{"compound": "Be3I4Br2", "space_group": "Pna21", "method": "HSE06+D3", "formation energy [eV/atom]": -0.75}
{"compound": "Ba4Si4O11", "space_group": "#4", "method": "r2SCAN", "net magnetic moment [μB/atom]": 0.00}
{"compound": "barium tungsten sulfide (BaWS4)", "space_group": "#88", "system": "gap: G0W0, wavelength: 589, thickness: 500", "method": "r2SCAN", "calculated Kane energy of the transition across the least direct gap [eV]": 0.00}
{"compound": "B2SeS", "space_group": "#164", "method": "HSE06", "calculated least direct gap [eV]": 3.68}